First-principles data

MEAM (force field) predicts that Pt3Ni5 intermetallic [R3m] has a frequency of the lowest Γ-point optical mode (negative values denote imaginary frequencies) of 39.34 cm⁻¹.
DFT (PBEsol) gives Fe4Pt2Pd3 [C2/m] a frequency of the lowest Γ-point optical mode (negative values denote imaginary frequencies) of 81.29 cm⁻¹.
DFT (PBEsol) gives Ge5Te6 [C2/m] a frequency of the lowest Γ-point optical mode (negative values denote imaginary frequencies) of 37.61 cm⁻¹.
PET-OMAD-S (machine-learned potential) predicts that TiRhAs [P-62m] has a frequency of the lowest Γ-point optical mode (negative values denote imaginary frequencies) of 87.75 cm⁻¹.
DFT (PBEsol) gives the lanthanum gold bromide La4AuBr5 [C2/m] a frequency of the lowest Γ-point optical mode (negative values denote imaginary frequencies) of 32.69 cm⁻¹.
PET-OMAD-S (machine-learned potential) predicts that Ag6ZnGa5 [C2/m] has a frequency of the lowest Γ-point optical mode (negative values denote imaginary frequencies) of 51.97 cm⁻¹.
DFT (PBEsol) gives CsNaPo [P4/nmm] a frequency of the lowest Γ-point optical mode (negative values denote imaginary frequencies) of 37.63 cm⁻¹, a mean high-frequency relative permittivity of 5.053 and a n_avg (long-wavelength limit, mean over directions) of 2.248.
DFT (PBEsol) predicts that CaLa3Pt2 intermetallic [Pmc21] has a frequency of the lowest Γ-point optical mode (negative values denote imaginary frequencies) of 38.01 cm⁻¹.
DFT (PBEsol) predicts that Pt2Pd2Ni5 intermetallic [C2/m] has a frequency of the lowest Γ-point optical mode (negative values denote imaginary frequencies) of 104.5 cm⁻¹.
PET-OMat-S (machine-learned potential) predicts that W3Cr2 intermetallic [P4/mmm] has a frequency of the lowest Γ-point optical mode (negative values denote imaginary frequencies) of 54.93 cm⁻¹.
EAM (force field) gives TaW2Mo4 intermetallic [Cm] a frequency of the lowest Γ-point optical mode (negative values denote imaginary frequencies) of 108.4 cm⁻¹.
DFT (PBEsol) gives Pt8Pd [I4/mmm] a frequency of the lowest Γ-point optical mode (negative values denote imaginary frequencies) of 104.7 cm⁻¹.